DFT-r2SCAN run on Sc4ZrNi5 (P4/mmm), (110) surface, 6.6 Å film finished: calculated band gap = 0.00 eV
DFT-HSE06 run on InY3Mg2 (No. 123) finished: calculated band gap = 0.00 eV